DFT results

an O-vacancy defect with NH added, near the a-HfO2/a-In2O3 heterointerface (at a depth of 2.0 Å in amorphous HfO2 from interface 1) was studied in HSE06 (remark: one site in one model; shallow levels aren't counted; the passivant doesn't stay bonded at the defect; the defect moves or rebonds away from this site; a nearby site is lower; a lower state of another sort isn't counted; includes a wider rearrangement of the stack; a more oxidized form may be more stable), where its stable charge state at the a-In2O3 VBM equals 6 e.